Calculated properties

Task: estimate the PET-OMat-S (machine-learned potential) result for the (11-20) surface of TaWMoP3 (space group P3m1) (8.1 Å film).
Answer: γ_surf 2.28 J/m^2

Q: What does PBEsol give for the (100) rutile-type PdF2 surface (space group P4_2/mnm, No. 136) (film 12.0 angstroms in thickness)?
A: The γ_surf is 0.46 J/m^2.

Task: estimate the PET-OMat-S (machine-learned potential) result for the (11-20) KGdO2 surface (space group R-3m, No. 166) (film 3.5 angstroms in thickness).
Answer: γ_surf 0.73 J/m^2

Q: What does LDA give for the (11-20) AuAg3 surface (space group R-3m, No. 166) (film 5.8 angstroms in thickness) (remark: doubtful: it includes the strain energy of another functional's geometry)?
A: The γ_surf is 1.66 J/m^2.

Task: estimate the PBE result for the (001) surface of epsilon-Bi2O3 (space group Pccn) (5.6 Å film) (remark: doubtful: it includes the strain energy of another functional's geometry).
Answer: γ_surf 0.74 J/m^2

Task: estimate the r²SCAN result for the (001) Ti2Pd3 surface (space group Cmcm, No. 63) (film 9.1 angstroms in thickness) (remark: doubtful: it includes the strain energy of another functional's geometry).
Answer: γ_surf 1.67 J/m^2

Task: estimate the PBEsol result for the (0001) Fe3Sn surface (space group P6_3/mmc, No. 194) (film 4.3 angstroms in thickness).
Answer: γ_surf 1.62 J/m^2

Task: estimate the PET-OMat-S (machine-learned potential) result for the (010) HfSnO4 surface (space group Cmmm, No. 65) (film 3.4 angstroms in thickness).
Answer: γ_surf 1.87 J/m^2

Q: What does WC give for the (110) InSn surface (space group P4/mmm, No. 123) (film 11.7 angstroms in thickness) (remark: doubtful: it includes the strain energy of another functional's geometry)?
A: The γ_surf is 0.56 J/m^2.

Q: What does EAM (force field) give for the (100) Fe3PtNi2 surface (space group C2/m, No. 12) (film 15.3 angstroms in thickness)?
A: The γ_surf is 2.14 J/m^2.

Task: estimate the PBE result for the (001) CrB-type NiB surface (film 6.0 angstroms in thickness).
Answer: γ_surf 2.49 J/m^2

Q: What does PBEsol give for the (100) EuMnCoAs2 surface (space group I-4m2, No. 119) (film 3.9 angstroms in thickness) (remark: doubtful)?
A: The γ_surf is 1.29 J/m^2.

Task: estimate the MACE-MPA-0+D3(BJ) (machine-learned potential) result for the (100) ordered GaP0.5Sb0.5 surface (space group Pmn2_1, No. 31) (film 8.3 angstroms in thickness).
Answer: γ_surf 0.61 J/m^2

Q: What does PBEsol give for the (110) chalcopyrite MgGeAs2 surface (film 8.4 angstroms in thickness)?
A: The γ_surf is 0.65 J/m^2.

Task: estimate the MACE-MPA-0 (machine-learned potential) result for the (11-20) surface of SnGeSeTe (space group R3m) (8.3 Å film).
Answer: γ_surf 0.22 J/m^2

Task: estimate the PBEsol result for the (100) surface of TiNiSi2 (space group Pmmn) (7.7 Å film).
Answer: γ_surf 1.51 J/m^2

Task: estimate the PET-OMat-S (machine-learned potential) result for the (11-20) surface of CdSnSb2 (space group R3m) (9.3 Å film).
Answer: γ_surf 0.31 J/m^2

Q: What does LDA give for the (101) surface of CoPtSi4 (space group P4/mmm) (6.4 Å film) (remark: doubtful: it includes the strain energy of another functional's geometry)?
A: The γ_surf is 1.25 J/m^2.

In the lab, In (I4/mmm) shows a mean surface energy of 0.6 J/m².
Task: estimate the r²SCAN result for the (100) body-centered tetragonal In surface (film 10.1 angstroms in thickness).
Answer: γ_surf 0.39 J/m^2

As measured, Ag (Fm-3m) has a mean surface energy of 1.14 J/m².
Q: What does PET-OMAD-S (machine-learned potential) give for the (001) fcc Ag surface (film 12.0 angstroms in thickness)?
A: The γ_surf is 1.16 J/m^2.

Q: What does r²SCAN give for the (10-10) Ti3CN2 surface (space group P-3m1, No. 164) (film 7.9 angstroms in thickness)?
A: The γ_surf is 3.20 J/m^2.

Q: What does PBEsol give for the (11-20) ordered Cd0.5Zn0.5O surface (space group R3m, No. 160) (film 5.0 angstroms in thickness)?
A: The γ_surf is 0.81 J/m^2.

Task: estimate the CHGNet 0.3.0 (machine-learned potential) result for the (100) ordered Sn0.5Si0.5O2 surface (space group Pmn2_1, No. 31) (film 4.4 angstroms in thickness).
Answer: γ_surf 1.15 J/m^2

Q: What does PBEsol give for the (001) monoclinic Co3Se4 surface (film 15.8 angstroms in thickness)?
A: The γ_surf is 1.28 J/m^2.

Q: What does PET-MAD-S 1.6+D3(BJ) (machine-learned potential) give for the (001) Al4GeO8 surface (space group C2/m, No. 12) (film 15.1 angstroms in thickness)?
A: The γ_surf is 1.95 J/m^2.

Experimentally, TiO2 (rutile, P42/mnm) has a mean surface energy of 2.2 J/m² (anhydrous surface).
Task: estimate the SCAN result for the (010) alpha-PbO2-type TiO2 surface (film 11.0 angstroms in thickness) (remark: doubtful: it includes the strain energy of another functional's geometry).
Answer: γ_surf 1.18 J/m^2

Q: What does PBEsol give for the (010) surface of Fe2Co2PtNi (space group Amm2) (5.5 Å film)?
A: The γ_surf is 2.71 J/m^2.

Task: estimate the PET-OMat-S (machine-learned potential) result for the (110) surface of Fe3Ni2 (space group C2/m) (11.3 Å film).
Answer: γ_surf 2.28 J/m^2

Q: What does r²SCAN give for the (110) Hf3CN2 surface (space group I4/mmm, No. 139) (film 4.6 angstroms in thickness)?
A: The γ_surf is 1.85 J/m^2.

Measurements on TaC (phase not stated) find a mean surface energy of 1.29 J/m² (1373 K).
Q: What does PBEsol give for the (001) B1 TaC surface (film 6.7 angstroms in thickness)?
A: The γ_surf is 1.82 J/m^2.

Task: estimate the PBE result for the (110) surface of HfTiO4 (space group I41/amd) (4.8 Å film).
Answer: γ_surf 0.88 J/m^2

Q: What does PBE give for the (100) Ag2CoSn surface (space group P4/nmm, No. 129) (film 6.1 angstroms in thickness) (remark: doubtful: it includes the strain energy of another functional's geometry)?
A: The γ_surf is 0.95 J/m^2.